{"compound": "Lu₂CBr₂", "space_group": "R3̄m", "method": "r2SCAN+rVV10", "average in-plane me* [m0]": 0.34}